Simulation summary

| compound | symmetry | case | method | result |
|---|---|---|---|---|
| CsHF2 | I4/mcm, No. 140 | - | r2SCAN | computed band gap 7.47 eV |
| Sn2Ni2CuAg3 | Amm2, No. 38 | Ni(Cu)^0, 32-atom supercell | PBEsol | density of states within about 0.4 eV of the Fermi level 0.484 states/eV per atom |